| Formula | Symmetry | Theory | Formation energy [eV per atom] | lab value |
|---|---|---|---|---|
| VO2 | Pmn21 | r2SCAN+U | -2.5 | V2O4 (alpha, P21/c): formation enthalpy -1427.2 kJ/mol (298 K) |
| Ti4P3 | I-43d | r2SCAN | -1.2 | - |
| RbNaSiO3 | C2/m | r2SCAN | -2.5 | - |
| cesium tetrachlorogallate (CsGaCl4) | I-4 | optB86b-vdW | -1.7 | - |